Calculated properties

## Al$_{3}$Hf (space group I4/mmm, No. 139), off-stoichiometric, +0.2 at.% Hf, Strukturbericht D0_22
PBEsol + dilute-defect thermodynamics results
remark: the same calculation in r2SCAN missed its lab check on diffusion in compounds; a lower path may exist
basal-plane apparent activation energy for diffusion by the Hf interstitial mechanism at 300 °C, formation plus migration: 2.82 eV